With PBE, we obtain for CdCuO₂ (space group R3m, no. 160) (+1% uniaxial strain parallel to [0001]) a density of states N(E) averaged over approximately EF ± 0.2 eV of 0.805 states/eV per atom, an avg. Fermi velocity vF of 1.847 10⁵ m/s, a spin polarisation near the Fermi level of -27.80 %, a highest spin magnetic moment among all atomic sites of 0.241 μ_B and an E_strain of 0.281 meV atom⁻¹.
Calculations on As₂BaPdZn (space group C2/m, no. 12) ((001) in-plane biaxial strain of +0.8%) with revPBE yield a density of states N(E) averaged over approximately EF ± 0.2 eV of 0.460 states/eV per atom.
Calculations on Al₄CoNi₃ (space group Im3̄m, no. 229) with r2SCAN yield a density of states N(E) averaged over approximately EF ± 0.2 eV of 0.350 states/eV per atom, a spin polarisation near the Fermi level of -15.75 % and a highest spin magnetic moment among all atomic sites of 1.196 μ_B.
Calculations on Fe₃O₆S (space group R3, no. 146) with rSCAN yield a density of states N(E) averaged over approximately EF ± 0.2 eV of 0.518 states/eV per atom, a spin polarisation near the Fermi level of -89.69 % and a highest spin magnetic moment among all atomic sites of 3.820 μ_B.
Calculations on CaGa₂ (space group R3̄m, no. 166) (fixed CaSi₂ cell) with PBEsol yield a density of states N(E) averaged over approximately EF ± 0.2 eV of 0.764 states/eV per atom, an avg. Fermi velocity vF of 5.353 10⁵ m/s, a Drude plasma energy ħω_p averaged over directions of 5.901 eV, a bare in-plane plasma frequency ωp,ab of 6.658 eV, a Drude ħω_p (c-axis component) of 3.977 eV and a mean ρ0 × λ over crystal directions of 10.02 10⁻¹⁶ Ω m².
With PBEsol, we obtain for a sheet of HgGaSe2 a density of states N(E) averaged over approximately EF ± 0.2 eV of 0.576 states/eV per atom.
With PBE, we obtain for Al₄Ni₃ (space group C2/m, no. 12) (under biaxial strain of +2.4% in the (100) plane, other dimensions fixed) a density of states N(E) averaged over approximately EF ± 0.2 eV of 0.513 states/eV per atom.
With RPBE, we obtain for AsGa₄N₃ (space group Amm2, no. 38) (at a pressure of 1.5 GPa) a density of states N(E) averaged over approximately EF ± 0.2 eV of 0.071 states/eV per atom.
With PBEsol, we obtain for IrNb₃ (space group Pm3̄n, no. 223) a density of states N(E) averaged over approximately EF ± 0.2 eV of 0.683 states/eV per atom.
With r2SCAN, we obtain for Si₄Ta₃Zr (space group Pmmm, no. 47) (fixed NbTa₃Si₄ cell) a density of states N(E) averaged over approximately EF ± 0.2 eV of 0.337 states/eV per atom.
Calculations on CN₃Zr₄ (space group Pmmm, no. 47) (fixed Ti₄CN₃ cell) with PBE yield a density of states N(E) averaged over approximately EF ± 0.2 eV of 0.251 states/eV per atom.
With r2SCAN, we obtain for a 2D slab of SeSnTe (fixed MoSeTe cell) (remark: doubtful) a density of states N(E) averaged over approximately EF ± 0.2 eV of 0.429 states/eV per atom.